DFT results

* tetragonal LuAgTe2(001) slab (space group P-42_1m), 9.2 Å thick film: r²SCAN electron affinity 3.4 eV
* monoclinic CaScCuSe3(010) slab (space group P2_1/m), 7.7 Å thick film: GGA-PBEsol electron affinity 3.7 eV